DFT results

| compound | case | functional | remark | result |
|---|---|---|---|---|
| the gas-phase reaction SeHF → SeH + F | - | ωB97M-V//PBE0-D3(BJ) | - | bond dissociation enthalpy at 298 K 321.2 kJ/mol; Gibbs energy of reaction at 298 K and 1 bar 288 kJ/mol; Gibbs energy of reaction at 500 K and 1 bar 265 kJ/mol; Gibbs energy of reaction at 700 K and 1 bar 241 kJ/mol |
| the gas-phase reaction Ru(EtCp)Et(CO)2 → Ru(EtCp)(CO)2 + Et | - | ωB97M-V//PBE0-D3(BJ) | not checked against measurements | bond dissociation enthalpy at 298 K 217.7 kJ/mol; Gibbs energy of reaction at 298 K and 1 bar 157 kJ/mol; Gibbs energy of reaction at 500 K and 1 bar 115 kJ/mol; Gibbs energy of reaction at 700 K and 1 bar 73 kJ/mol |
| gas-phase reaction BiI2 → BiI + I | - | ωB97M(2)//PBE0-D3(BJ) | not checked against measurements; spin-orbit coupling is treated only roughly | bond dissociation enthalpy at 298 K 156.5 kJ/mol |
| the gas-phase reaction Ca(OH)2 → Ca(OH) + OH | - | ωB97M(2)//PBE0-D3(BJ) | not checked against measurements | bond dissociation enthalpy at 298 K 446.7 kJ/mol |
| gas-phase reaction TaCl4(NEt2) → TaCl3(NEt2) + Cl | - | ωB97M-V//PBE0-D3(BJ) | - | bond dissociation enthalpy at 298 K 358.9 kJ/mol; Gibbs energy of reaction at 298 K and 1 bar 315 kJ/mol; Gibbs energy of reaction at 500 K and 1 bar 285 kJ/mol; Gibbs energy of reaction at 700 K and 1 bar 255 kJ/mol |
| gas-phase reaction CCl2 → CCl + Cl | - | PBE0-D3(BJ) | - | bond dissociation enthalpy at 298 K 328.2 kJ/mol; reaction entropy at 298 K and 1 bar 124 J/(mol K) |
| gas-phase reaction ZnCl2(PMe3) → ZnCl2 + PMe3 | - | CCSD(T)//PBE0-D3(BJ) | not checked against measurements | bond dissociation enthalpy at 298 K 97.9 kJ/mol |
| the gas-phase reaction HfCp(NEtMe)3 → HfCp(NEtMe)2 + NEtMe | - | ωB97M(2)//PBE0-D3(BJ) | not checked against measurements | bond dissociation enthalpy at 298 K 383.7 kJ/mol |
| the gas-phase reaction BMe3(NMe3) → BMe3 + NMe3 | - | CCSD(T)//PBE0-D3(BJ) | - | bond dissociation enthalpy at 298 K 80.1 kJ/mol |
| gas-phase reaction Sb(tBu)3 → Sb(tBu)2 + tBu | - | r2SCAN-D4//PBE0-D3(BJ) | - | bond dissociation enthalpy at 298 K 164.4 kJ/mol |
| gas-phase reaction BiBr2 → BiBr + Br | - | ωB97M(2)//PBE0-D3(BJ) | not checked against measurements; spin-orbit coupling is treated only roughly | bond dissociation enthalpy at 298 K 210.0 kJ/mol |
| gas-phase reaction SnMe3(OSiMe3) → SnMe3 + OSiMe3 | - | r2SCAN-D4//PBE0-D3(BJ) | not checked against measurements | bond dissociation enthalpy at 298 K 398.4 kJ/mol |
| gas-phase reaction HfF(NMe2)3 → Hf(NMe2)3 + F | - | ωB97M(2)//PBE0-D3(BJ) | not checked against measurements | bond dissociation enthalpy at 298 K 678.9 kJ/mol |
| the gas-phase reaction SiH3(OMe) → SiH2(OMe) + H | - | ωB97M(2)//PBE0-D3(BJ) | - | bond dissociation enthalpy at 298 K 388.5 kJ/mol |
| gas-phase reaction Ni(vtms)(CO)3 → Ni(vtms)(CO)2 + CO | vtms: vinyltrimethylsilane | CCSD(T)//PBE0-D3(BJ) | - | bond dissociation enthalpy at 298 K 76.7 kJ/mol |
| gas-phase reaction MoF4(OH) → MoF3(OH) + F | - | ωB97M-V//PBE0-D3(BJ) | - | bond dissociation enthalpy at 298 K 414.9 kJ/mol; Gibbs energy of reaction at 298 K and 1 bar 369 kJ/mol; Gibbs energy of reaction at 500 K and 1 bar 338 kJ/mol; Gibbs energy of reaction at 700 K and 1 bar 308 kJ/mol |
| gas-phase reaction SF2 → SF + F | - | CCSD(T)//PBE0-D3(BJ) | not checked against measurements | bond dissociation enthalpy at 298 K 367.1 kJ/mol |
| gas-phase reaction MgCp(NCO) → MgCp + NCO | - | CCSD(T)//PBE0-D3(BJ) | not checked against measurements | bond dissociation enthalpy at 298 K 473.3 kJ/mol |
| gas-phase reaction PH2Cl → PH2 + Cl | - | PBE0-D3(BJ) | - | bond dissociation enthalpy at 298 K 325.6 kJ/mol; reaction entropy at 298 K and 1 bar 122 J/(mol K) |
| gas-phase reaction Li(NH2) → Li + NH2 | - | ωB97M(2)//PBE0-D3(BJ) | not checked against measurements | bond dissociation enthalpy at 298 K 301.6 kJ/mol |
| the gas-phase reaction GaCl2 → GaCl + Cl | - | ωB97M-V//PBE0-D3(BJ) | not checked against measurements | bond dissociation enthalpy at 298 K 192.6 kJ/mol; Gibbs energy of reaction at 298 K and 1 bar 162 kJ/mol; Gibbs energy of reaction at 500 K and 1 bar 140 kJ/mol; Gibbs energy of reaction at 700 K and 1 bar 119 kJ/mol |
| gas-phase reaction WCl(OiPr)5 → WCl(OiPr)4 + OiPr | - | PBE0-D3(BJ) | not checked against measurements | bond dissociation enthalpy at 298 K 312.0 kJ/mol; reaction entropy at 298 K and 1 bar 217 J/(mol K) |
| gas-phase reaction WPhCl5 → WCl5 + Ph | - | PBE0-D3(BJ) | not checked against measurements; spin-orbit coupling is treated only roughly | bond dissociation enthalpy at 298 K 135.3 kJ/mol; reaction entropy at 298 K and 1 bar 180 J/(mol K) |
| gas-phase reaction Zr(NCO)(OMe)3 → Zr(OMe)3 + NCO | - | PBE0-D3(BJ) | not checked against measurements | bond dissociation enthalpy at 298 K 499.8 kJ/mol; reaction entropy at 298 K and 1 bar 179 J/(mol K) |